Computed values

## RbPO3 in Pnma
DFT-r2SCAN results
hull distance: 12 meV/atom
cohesive energy: 4.97 eV per atom
crystal density: 3.09 g cm⁻³